According to HSE, Cu2MgGeSe4 (space group Pmn21) has a theoretical least direct gap of 1.33 eV.

According to HSE, Li2ZnO2 (space group Fdd2, #43) has a theoretical least direct gap of 4.25 eV.

At the HSE level, SrCuF4 (space group I4/mcm) shows a theoretical least direct gap of 5.61 eV and a density of 4.37 g/cm³.

According to HSE, BeBrF (space group P2_12_12_1, #19) has a theoretical least direct gap of 6.74 eV, a density of 3.08 g/cm³ and an energy above competing phases of 44 meV/atom.

According to HSE, Rb2NiP2 (space group Pnma) has a theoretical least direct gap of 2.23 eV.

At the GGA-PBE level, Ba3Mn2O8 (space group R-3m) shows a theoretical least direct gap of 1.37 eV.

According to r²SCAN, Pb4MgTi2WO12 (space group I4/mmm, #139) has a theoretical least direct gap of 2.21 eV.

According to r²SCAN, Cu3TiO4 (space group C2/m) has a theoretical least direct gap of 0.85 eV.

According to HSE, TlBSe2S (space group Cc, #9) has a theoretical least direct gap of 2.24 eV.

According to HSE, KAgZnS2 (space group Cmme, #67) has a theoretical least direct gap of 2.73 eV.

According to HSE, IrTeCl (space group P-3m1) has a theoretical least direct gap of 2.42 eV.

At the HSE level, cesium hexachlorotantalate (space group Pmn2_1, #31) shows a theoretical least direct gap of 4.06 eV.

According to HSE, Li2GeP2 (space group I-42d, #122) has a theoretical least direct gap of 1.86 eV, a density of 2.68 g/cm³ and an energy above competing phases of -8 meV/atom.

According to r²SCAN+rVV10, (H3O)Br·H2O (space group P-1, #2) has a theoretical least direct gap of 4.80 eV.

According to HSE, sodium dithionate (space group P321, #150) has a theoretical least direct gap of 7.06 eV.

At the r²SCANh level, ordered Mg0.75Zn0.25S (space group Pmn2_1, #31) shows a theoretical least direct gap of 4.38 eV, a density of 2.53 g/cm³ and an energy above competing phases of 26 meV/atom.